Computed values

D03 TaW3; r²SCAN; E_form -0.09 eV atom⁻¹
Mo (110) deposited on Al2O3 (01−12) (corundum type); r2SCAN+rVV10; separation between the metal and substrate slabs 2.04 Å